crystal; system; method; remark; ⁶⁷Zn C_Q [MHz]
amorphous InGaZnO4 (cooled at 3 K/ps); "Zn atom (bonded to 5 O; to 4 O without the defect; 3.83 Å from the defect) at interstitial H (charge -1; as H on metal; nearest metals Zn at 1.8 Å, In at 1.9 Å, Zn at 2.5 Å, In at 3.4 Å and Zn at 3.5 Å)"; LAK on r2SCAN geometries; "such values missed their lab check; a learned potential made the glass; usually not the lowest form at this charge; includes a lasting rearrangement of the glass"; 26.5